Calculated properties

| Crystal | Space group | Method | Volume [Å³ per atom] |
|---|---|---|---|
| monoclinic Cd1 Ge2 N4 Sn1 | Cm | PET-MAD-S 1.6 (machine-learned potential) | 13.6 |